compound; symmetry; system; functional; remark; result
ordered AlSb0.125As0.875; F-43m; Si at an interstitial site, ordered alloy; HSE06; -; "Si–Al nearest-neighbour bond length for charge +2 2.64 Å; Si–As nearest-neighbour bond length for charge 0 2.51 Å"
the reaction Rh(C2H4)2(acac)* → Rh(C2H4)(acac)* + C2H4* on Rh(211) precovered with 7.9 NH per nm²; -; 1.78 nm² cell, acac: acetylacetonate; r2SCAN+rVV10//rev-vdW-DF2; "the same calculation in rev-vdW-DF2 missed its lab check on clean surfaces' barriers; a lower path, on which other bonds change too, may exist; the slab's lower magnetic state isn't used; it binds differently on the clean surface"; transition-state destabilization relative to the clean surface, both energies referenced to the gas (positive = less stable) 3.34 eV